DFT (r2SCAN) gives V_Sc^{0} in spinel Sc2MgS4 (Sc-rich) a formation energy of 9.43 eV. DFT (r2SCAN) predicts that V_Mo^{0} in Mo3BaO10 (P2_1/c, No. 14) (site 4e at 0.28 0.14 0.6, Mo-rich) has a formation energy of 11.05 eV. DFT (r2SCAN) predicts that V_Ba^{0} in simple cubic BiBaO3 (Ba-rich) (remark: Another defect let the crystal relax to a form that is 4 meV per atom lower, so the crystal may be unstable, though in a metal so small a gain may come from the sampling of k-points) has a formation energy of 5.93 eV. DFT (r2SCAN) predicts that a neutral Ca vacancy in CaIrSn2 (Cmcm) (Ca-rich) has a formation energy of 2.70 eV.